DFT results

amorphous Se0.5As0.4Te0.1 / r²SCAN with HSE06's shift (remark: a learned potential made the glass; this method failed a lab check: Tauc gap, between like materials) / calculated Tauc gap: 1.27 eV
amorphous As45Ge5Sb20Te30 / r²SCAN with HSE06's shift (remark: a learned potential made the glass; this method failed a lab check: Tauc gap, between like materials) / calculated Tauc gap: 0.619 eV
amorphous Si0.61K0.3P0.09O1.595 / r²SCAN with HSE06's shift (remark: a learned potential made the glass) / calculated Tauc gap: 6.42 eV / refractive index at 633 nm: 1.470
amorphous Ta55Si31Al14 oxide / r²SCAN with HSE06's shift (remark: a learned potential made the glass) / calculated Tauc gap: 5.00 eV / refractive index at 633 nm: 1.824
amorphous La0.7Zr0.3OxNy (N/(N+O) = 0.3) / r²SCAN with HSE06's shift (remark: a learned potential made the glass) / calculated Tauc gap: 3.16 eV / refractive index at 633 nm: 2.319
amorphous Ge11Se89 / r²SCAN with HSE06's shift (remark: a learned potential made the glass; this method failed a lab check: Tauc gap, between like materials) / calculated Tauc gap: 1.61 eV
amorphous Si50B43Al7 oxide / r²SCAN with HSE06's shift (remark: a learned potential made the glass) / calculated Tauc gap: 7.91 eV / refractive index at 633 nm: 1.451
amorphous Si0.7P0.3O2.15 / r²SCAN with HSE06's shift (remark: a learned potential made the glass) / calculated Tauc gap: 7.81 eV / refractive index at 633 nm: 1.502
amorphous Si0.78Na0.22O1.67 / r²SCAN with HSE06's shift (remark: a learned potential made the glass) / calculated Tauc gap: 6.59 eV / refractive index at 633 nm: 1.468
amorphous La0.5Zr0.5OxNy (N/(N+O) = 0.25) / r²SCAN with HSE06's shift (remark: a learned potential made the glass) / calculated Tauc gap: 3.44 eV / refractive index at 633 nm: 2.292
amorphous Lu0.4Hf0.38Ta0.22O1.91 / r²SCAN with HSE06's shift (remark: a learned potential made the glass) / calculated Tauc gap: 5.09 eV / refractive index at 633 nm: 2.048
amorphous Si0.69Al0.31OxNy (N/(N+O) = 0.65) / r²SCAN with HSE06's shift (remark: a learned potential made the glass) / calculated Tauc gap: 4.94 eV / refractive index at 633 nm: 1.889
amorphous As50Sb7Sn10Te33 / r²SCAN with HSE06's shift (remark: a learned potential made the glass; this method failed a lab check: Tauc gap, between like materials) / calculated Tauc gap: 0.303 eV
amorphous Ge36Se55Sn9 / r²SCAN with HSE06's shift (remark: a learned potential made the glass; this method failed a lab check: Tauc gap, between like materials) / calculated Tauc gap: 1.06 eV
amorphous Si50K25P25 oxide / r²SCAN with HSE06's shift (remark: a learned potential made the glass) / calculated Tauc gap: 6.74 eV / refractive index at 633 nm: 1.464
amorphous Ge41Te59 / r²SCAN with HSE06's shift (remark: a learned potential made the glass; this method failed a lab check: Tauc gap, between like materials) / calculated Tauc gap: 0.403 eV